GdBiSe3 (R3m) by r2SCAN+rVV10 → formation enthalpy -1.25 eV per atom
TlSr4Al2O9 (I4/mmm) by r2SCAN → formation enthalpy -2.72 eV per atom
Co3Ni (I4/mmm) by r2SCAN → formation enthalpy 0.00 eV per atom
Pu2O(AsO4)2 (C2221) by r2SCAN+U → formation enthalpy -2.41 eV per atom